Within optB88-vdW//rev-vdW-DF2, the reaction Ru(dmbd)(CO)3* → Ru(dmbd)(CO)2* + CO* on Ru(10-11) (dmbd: 2,3-dimethylbutadiene) (remark: this method puts whole depositions too far uphill) is found to have a ΔE_rxn (species adsorbed separately) of -0.59 eV.

the reaction Ru(Me-amd)2(CO)2* → Ru(CH3NC(CH3)NCH2)(Me-amd)(CO)2* + H* on Ru/Si-terminated CsCl-type RuSi(110) (Me-amd: N,N'-dimethylacetamidinate) was studied in rev-vdW-DF2 (remark: this method puts whole depositions too far uphill), where its ΔE_rxn (species adsorbed separately) equals -1.76 eV.

Within rev-vdW-DF2, the conversion of adsorbed CH2CCH and adsorbed oxygen into adsorbed CHCCH and adsorbed OH on Mo(321) (remark: not checked against measurements) is found to have a ΔE_rxn (species adsorbed separately) of 0.38 eV.

The reaction OH* + Si(nBu)(OH)3 → C4H11O3Si* + H2O (Si(nBu)(OH)3 = butyltrihydroxysilane) on methyl-functionalized amorphous SiO2 (model of SiOCH) with 2.8 Si-CH3/nm² and 1.4 OH/nm² (simulation cell cross-section 1.45 nm²) was studied in r²SCAN+rVV10 (remark: not checked against measurements; one patch of a glass that a learned potential made; the slab may have a lower form), where its ΔEr for forming the adsorbed products from the non-interacting reactants equals -0.94 eV, its reaction energy between isolated reactants and isolated products equals -0.64 eV and its energy required to desorb the gaseous product equals 0.31 eV.

Within r²SCAN+rVV10, the etch step *AlF + *F → AlF2(g) (the Al is an adatom, and takes F from the terrace) on Al(111) with 8.2 F per nm² on its terrace (1.10 nm² cell) (remark: not checked against measurements; other bonds change too; the initial surface has a lower form; the open-shell product is less sure) is found to have a reaction energy to the separated products of 1.49 eV.

Within optB88-vdW//r²SCAN+rVV10, the reaction O-[C6H15Si]* + MoCl5 → O-MoCl4* + [C6H15Si]Cl at a full inhibitor layer of butyl(dimethylamino)dimethylsilane (bound by SiMe2(nBu)(NMe2) + H* → SiC6H15* + C2H7N; 2.7 per nm²) on non-crystalline Al2O3 with 7.2 surface OH groups per square nanometer (simulation cell cross-section 1.11 nm²) (remark: not checked against measurements; one patch of a glass that a learned potential made; the slab has a lower form) is found to have a ΔEr for forming the adsorbed products from the non-interacting reactants of -0.20 eV.

Within optB88-vdW//rev-vdW-DF2, Ta(NH)Br5* + H* → Ta(NH)Br4* + HBr* on the N-terminated ε-TaN(10-11) surface (remark: this method puts whole depositions too far uphill) is found to have a ΔE_rxn (species adsorbed separately) of -0.10 eV.

the surface dissociation step CH3N* + * → CH2N* + H* on Al/Sc-terminated Al3Sc(111) was studied in rev-vdW-DF2 (remark: not checked against measurements), where its ΔE_rxn (species adsorbed separately) equals 0.66 eV.

Within RPBE//r²SCAN+rVV10, the reaction AlHMe2 → AlMe2* + H* (AlHMe2 = hydridodimethylaluminium) on clean copper (111) surface (simulation cell cross-section 0.88 nm²) (remark: not checked against measurements) is found to have a ΔEr for forming the adsorbed products from the non-interacting reactants of -0.70 eV.

the F-transfer step from adsorbed PFO to the Rh(211) surface, PFO* → PO* + F* was studied in rev-vdW-DF2 (remark: not checked against measurements), where its ΔE_rxn (species adsorbed separately) equals -0.34 eV.

Within RPBE//rev-vdW-DF2, the reaction SiBr2Cl2* → SiBr2Cl* + Cl* on Mo/Si-terminated tetragonal MoSi2(110) (remark: not checked against measurements) is found to have a ΔE_rxn (species adsorbed separately) of -0.59 eV.

The reaction N-H* + N-TiCl3* → (N)2TiCl2* + HCl (later ligand exchange; following N-H* + TiCl4 → N-TiCl3* + HCl; the grafted Ti is bonded to one N and two NH of the surface) on TiN(111), with a full layer of NH in the places of the next N (periodic surface cell, 0.93 nm²) was studied in rev-vdW-DF2//r²SCAN+rVV10 (remark: not checked against measurements), where its reaction energy to the separated products equals 0.85 eV, its reaction energy with products still adsorbed equals 0.54 eV and its energy of desorption of the gaseous product equals 0.31 eV.

Within r²SCAN+rVV10, the etch step (*Si)SiH3 + H(g) → *Si• + SiH4(g) (H• breaking the last Si-Si back bond) on (111) surface of silicon with every outermost atom terminated by a single hydrogen atom (supercell cross-section 1.15 nm²) (remark: not checked against measurements) is found to have a ΔE_rxn with reactants and products at infinite separation of -0.98 eV, an energy of the adsorbed products relative to the separated reactants of -1.16 eV and a desorption energy E_des of the volatile product of 0.18 eV.

The reaction [CH3O3S]* + HfCp(NMe2)3 → NMe2* + [CH3O3S]Hf(C5H5)(NMe2)2* (HfCp(NMe2)3 = (cyclopentadienyl)tris(dimethylamido)hafnium) at a full inhibitor layer of methanesulfonic acid (bound by MeSO3H + OH* → CH3SO3* + H2O; 4.2 per nm²), less one molecule per cell, on non-crystalline HfO2 with 6.7 surface OH groups per square nanometer (simulation cell cross-section 1.19 nm²) was studied in ωB97M-V//r²SCAN+rVV10 (remark: not checked against measurements; one patch of a glass that a learned potential made; the reference layer relaxed to a lower form), where its ΔEr for forming the adsorbed products from the non-interacting reactants equals -0.73 eV.

Within optB88-vdW//rev-vdW-DF2, breakdown of CF3C(O)2CHC(CF3)O already adsorbed on iridium (211) into CHC(CF3)O* and CF3C(O)O* (remark: not checked against measurements) is found to have a ΔE_rxn (species adsorbed separately) of -1.33 eV.

the reaction Ti(N(CH3)2)* → Ti* + N(CH3)2* on Si-terminated TiSi(210) (axes b < c < a) was studied in optB88-vdW//rev-vdW-DF2 (remark: this method puts whole depositions too far uphill), where its ΔE_rxn (species adsorbed separately) equals 0.92 eV.